Computed values

Si–O scission by 2 HF(aq) in the Si(OH)F$_2$-OSiH$_3$ cluster representing SiO$_2$, associative route in 1 M pre-associated etchant with 3 extra explicit solvent waters
functional: ωB97M-V/SMD//B3LYP-D4
remark: this method missed its lab check; a structure keeps a stray imaginary mode
electronic energy of the third intermediate relative to the separated reactants (adduct): -50.7 kJ/mol

the aqueous cleavage of the Si-N bond of SiF3-N(SiH3)2 (a cluster model of silicon nitride) by water (helped by H2SO4), 3 further explicit waters, etchant at 1 mol/L, its parts already together, associative path
functional: ωB97M-V/SMD//B3LYP-D4
remark: this method missed its lab check
electronic energy of the third intermediate relative to the separated reactants (adduct): -76.7 kJ/mol
electronic energy of the fourth transition state relative to the separated reactants (Si-O breaks and 2 H transfers): -25.9 kJ/mol
electronic energy of the fourth intermediate relative to the separated reactants (adduct): -62.1 kJ/mol
electronic energy of the fifth transition state relative to the separated reactants (Si-N breaks): -41.5 kJ/mol
electronic energy of the product complex relative to the separated reactants: -85.1 kJ/mol